CuBa2S3 [Cmcm, No. 63]
functional: r2SCAN
rigidity modulus: 19 GPa
Young's modulus (Y): 49 GPa

(0001) β-arsenic telluride surface [R-3m, No. 166]
functional: r2SCAN+D4
ionization potential (IP): 4.97 eV